| Formula | System | Method | Remark | Mean Ti polar displacement ⟨ua⟩ [Å] | Average polar displacement of Ti along b [Å] | Mean polar displacement Δ_Ti along c [Å] | Ionic polarization calculated from formal charges [μC/cm2] |
|---|---|---|---|---|---|---|---|
| anatase TiO2 supercell of 16 formula units with 1 Ti replaced by Be and 2 H added interstitially | lowest-energy configuration found, zero stress, space group P1, axes of the ideal anatase cell with a ≤ b | GGA-PBEsol | not checked against measurements; includes local shifts around the defects | 0.003 | 0.013 | 0.006 | 7.1 |